Simulation summary

the gas-phase dissociative ionization e⁻ + Pt(CO)2(thf) → Pt(CO)(thf) + CO⁺ + 2 e⁻, thf: tetrahydrofuran
functional: B2GP-PLYP-D3(BJ)//ωB97X-D3(BJ)
remark: not checked against measurements
reaction threshold energy from thermochemistry at 0 K: 14.85 eV

electron-impact appearance of SiCl2⁺ from gaseous SiCl2(thf), with neutral THF and 2 e⁻ as co-products, thf: tetrahydrofuran
functional: CCSD(T)//ωB97X-D3(BJ)
remark: not checked against measurements
reaction threshold energy from thermochemistry at 0 K: 10.44 eV

gas-phase dissociative ionization e⁻ + W(CO)4(py) → W(CO)4⁺ + pyridine + 2 e⁻, py: pyridine
functional: B2GP-PLYP-D3(BJ)//ωB97X-D3(BJ)
remark: not checked against measurements
reaction threshold energy from thermochemistry at 0 K: 10.26 eV

gas-phase dissociative electron attachment e⁻ + NiH(iPr-amd) → NiH + iPr-amd⁻, iPr-amd: N,N'-diisopropylacetamidinato
functional: ωB97M-V//ωB97X-D3(BJ)
remark: not checked against measurements
reaction threshold energy from thermochemistry at 0 K: 1.06 eV

gas-phase dissociative ionization e⁻ + LaCl2(OEt) → LaCl(OEt)⁺ + Cl + 2 e⁻
functional: ωB97M-V//ωB97X-D3(BJ)
remark: not checked against measurements
reaction threshold energy from thermochemistry at 0 K: 10.58 eV

gas-phase dissociative ionization e⁻ + IrCp(vtms)(CO) → IrCp(CO)⁺ + SiMe3(vinyl) + 2 e⁻, vtms: vinyltrimethylsilane
functional: B2GP-PLYP-D3(BJ)//ωB97X-D3(BJ)
remark: not checked against measurements
reaction threshold energy from thermochemistry at 0 K: 9.94 eV

gas-phase electron-impact dissociative ionization Cr(C2H4)(CO)5 + e⁻ → C2H4⁺ + Cr(CO)5 + 2e⁻
functional: r²SCAN-D4//ωB97X-D3(BJ)
remark: not checked against measurements
reaction threshold energy from thermochemistry at 0 K: 11.40 eV

gas-phase dissociative ionization e⁻ + WCl5(OtBu) → WCl4(OtBu) + Cl⁺ + 2 e⁻
functional: ωB97M-V//ωB97X-D3(BJ)
remark: not checked against measurements
reaction threshold energy from thermochemistry at 0 K: 15.04 eV